Calculated properties

Calculations on the point defect O_N (next to 2 Hf and 4 Ti) in tetragonal Hf3TiN4 (space group #123) (1/16 substitution) with DFT (r2SCAN) yield an a-axis length of 3.167 Å, a cell length c of 8.924 Å, an avg. dopant–NN distance (6 neighbors) of 2.337 Å and a change in cell volume per atom of 0.226 %. Calculations on the point defect Pb_Zn in B3 ZnO (6.25% Pb-doped) with hybrid DFT (HSE06) yield an a-axis length of 4.625 Å, an avg. dopant–NN distance (4 neighbors) of 2.309 Å and a change in cell volume per atom of 3.655 %. Calculations on a (0001) slab of Rh (thickness: approx. 13 Å) with DFT (PBEsol) yield an a-axis length of 2.676 Å, an avg. NN distance rNN of 2.650 Å and a vertical distance between the top and bottom atoms of 10.83 Å. Calculations on V5Ge (space group Cmmm) with DFT (r2SCAN) yield an a-axis length of 4.131 Å, a b lattice parameter of 12.30 Å, a cell length c of 3.145 Å, a theoretical density of 6.801 g/cm3, an avg. NN distance rNN of 2.557 Å and a minimum interatomic distance of 2.528 Å.